DFT results

InAlO3 (space group #161); PBEsol (remark: doubtful); hole effective mass (harmonic mean over directions) 2.521 m₀
ordered Hf0.75Zr0.25O2 (space group #2); r²SCAN+rVV10; formation energy -3.81 eV atom⁻¹
FeMn2Ni (space group #123), on the lattice of FePt2Ni; LDA; average Fermi velocity 2.005 10⁵ m/s; spin polarization around the Fermi energy 13.56 %; elastic stiffness c11 -301.2 GPa; elastic stiffness c12 -374.4 GPa; elastic stiffness c13 -139.4 GPa; elastic stiffness c33 -9.51 GPa
In2Ga2NAs3 (space group #6); PBEsol; lowest zone-centre optic mode frequency (negative when imaginary) 42.03 cm-1
Cd3MgCo2O6 (space group P31m); r²SCAN (remark: not the ground state); net magnetization 0.50 μB per atom
bismuth(III) sulfide (Bi2S3), free-standing 2D crystal; revPBE+D3(BJ); average in-plane Young's modulus of the sheet 69.50 N/m
Sn2Ge2SeTe3 (space group Cm), -1.6% uniaxial strain along [001]; PBE; lattice constant a 7.756 Å; lattice constant b 4.335 Å; unit-cell edge length c 14.28 Å; mass per unit volume 5.963 g cm⁻³; ⟨dNN⟩ 2.845 Å; shortest Te nearest-neighbour distance 2.873 Å
Sn2SiGe3 (space group #156); PET-MAD-S 1.6 (machine-learned potential); cell volume per atom 26.3 Å³/atom